When Te4Ti3 (C2/m) is calculated with r²SCAN, the electronic density of states near the Fermi level (within about 0.2 eV) is 0.835 states/eV per atom.

When Rh8Ga (I4/mmm) is calculated with r²SCAN (remark: doubtful), the electronic density of states near the Fermi level (within about 0.2 eV) is 1.503 states/eV per atom.

We ran r²SCAN on niobium monoselenide (P-6m2) (lattice parameters set to NbS values) and found that its electronic density of states near the Fermi level (within about 0.2 eV) is 0.523 states/eV per atom and its average electron speed at the Fermi level is 5.993 10⁵ m/s.

When C2Ge3Pb2Si3 (R3m) is calculated with rev-vdW-DF2, the electronic density of states near the Fermi level (within about 0.2 eV) is 0.204 states/eV per atom.

When CoNi7Si2 (I4/mmm) is calculated with DFT-LDA (remark: not the ground state; doubtful), the electronic density of states near the Fermi level (within about 0.2 eV) is 0.927 states/eV per atom and the degree of spin polarisation around EF is -54.50 %.

When Co2IrNiSi4 (Pmmm) is calculated with revTPSS, the electronic density of states near the Fermi level (within about 0.2 eV) is 0.500 states/eV per atom.

We ran DFT-LDA on CaInSn4 (Immm) and found that its electronic density of states near the Fermi level (within about 0.2 eV) is 0.472 states/eV per atom.

When Pd2Si2Sr (P4/nmm) (applied [001]–[110] shear of +3.38%) is calculated with r²SCAN, the electronic density of states near the Fermi level (within about 0.2 eV) is 0.428 states/eV per atom, the E_strained − E_unstrained is 3.780 meV atom⁻¹ and the shear stress σs is 1.941 GPa.

We ran TPSS on CuS2Sr (P4/mmm) and found that its electronic density of states near the Fermi level (within about 0.2 eV) is 0.283 states/eV per atom and its average electron speed at the Fermi level is 6.680 10⁵ m/s.

We ran r²SCAN on CoCuP (F-43m) (on the lattice of CoCuAs) and found that its electronic density of states near the Fermi level (within about 0.2 eV) is 0.432 states/eV per atom, its average electron speed at the Fermi level is 6.121 10⁵ m/s, its degree of spin polarisation around EF is 5.29 %, its modulus of rigidity (Hill average) is 58.57 GPa, its Young's modulus (Voigt–Reuss–Hill average) is 149.8 GPa and its elastic stiffness constant C11 is 183.1 GPa.

When B2Ni3Pt2 (C2/m) is calculated with r2SCAN+rVV10, the electronic density of states near the Fermi level (within about 0.2 eV) is 0.455 states/eV per atom.

We ran PBEsol+SOC on Co5Al (P-62m) (at 8 GPa) and found that its electronic density of states near the Fermi level (within about 0.2 eV) is 1.254 states/eV per atom, its largest local magnetic moment (spin contribution) is 1.344 Bohr magnetons and its largest magnitude of the atomic orbital moment μL is 0.068 Bohr magnetons.